{"compound": "Sc3In2AlN6", "space_group": "No. 12", "system": "(100) slab, thickness t = 20.3 Å", "method": "DFT (PBE)", "ionization potential (IP) [eV]": 3.85}